Computed values

[r²SCAN] L12 Al₃Lu (Pm3̄m, #221): width of the hyperbolic range of photon energy = 0.00 eV, chroma C* = 2, lightness L* = 83, redness a* = -2, yellowness b* = 0.0, least plasma energy over polarisations = 6.20 eV
[r²SCAN] palladium telluride Pd₇Te₃ (C2/m, #12): width of the hyperbolic range of photon energy = 0.00 eV, chroma C* = 6, lightness L* = 80, redness a* = 0.00, yellowness b* = 6, least plasma energy over polarisations = 3.07 eV
[r²SCAN] CaMg2Rh (Pnma): width of the hyperbolic range of photon energy = 0.00 eV, chroma C* = 3, lightness L* = 81, redness a* = -1, yellowness b* = 3, least plasma energy over polarisations = 3.50 eV
[r²SCAN+rVV10] scandium tin selenide Sc₂SnSe₆ (P3̄1m, #162): width of the hyperbolic range of photon energy = 0.00 eV, chroma C* = 6, lightness L* = 57, redness a* = -1, yellowness b* = 6, least plasma energy over polarisations = 2.25 eV
[r²SCAN] silver bromide Ag₃Br (Pmma, #51): width of the hyperbolic range of photon energy = 1.37 eV, chroma C* = 5, lightness L* = 65, redness a* = -2, yellowness b* = 5, least plasma energy over polarisations = 0.44 eV
[r²SCAN] intermetallic AgZnIn₄ (P4/nbm, #125): width of the hyperbolic range of photon energy = 0.00 eV, chroma C* = 1, lightness L* = 94, redness a* = 1, yellowness b* = 1, least plasma energy over polarisations = 7.60 eV
[r²SCAN] intermetallic Li₅Tl₂ (R3̄m, #166): width of the hyperbolic range of photon energy = 0.00 eV, chroma C* = 25, lightness L* = 81, redness a* = 3, yellowness b* = 25, least plasma energy over polarisations = 5.86 eV
[r²SCAN] intermetallic Rb₃AgAu₃ (Cmcm, #63): width of the hyperbolic range of photon energy = 0.21 eV, chroma C* = 5, lightness L* = 66, redness a* = 5, yellowness b* = 1, least plasma energy over polarisations = 2.03 eV